Computed values

LaSnAlTiO6 in F-43m, #216 by DFT-PBEsol (remark: doubtful) -> directionally averaged hole effective mass (harmonic mean) 0.832 m_e
KLiBi2O6 in R32, #155 by DFT-PBEsol -> formation energy -1.17 eV atom⁻¹
KMnS2 in C2/c, #15, +1.6% uniaxial strain along [100] by HSEsol -> theoretical energy gap 0.63 eV
MnFePd3Ni3 in Pmmm, #47, +0.8% uniaxial strain along [010] by DFT-PBEsol -> V/N 12.6 Å³/atom